Simulation summary

## Sn$_{3}$Si$_{11}$ (R3m)
PBEsol results
bulk modulus K: 76 GPa

## InGa$_{3}$P$_{3}$Bi (R3m)
GFN1-xTB (tight binding) results
bulk modulus K: 60 GPa

## InGa5Se5S (Cm)
rVV10 results
bulk modulus K: 31 GPa

## CaSrO$_{2}$ (I4$_{1}$/amd)
PET-OMat-S (machine-learned potential) results
bulk modulus K: 93 GPa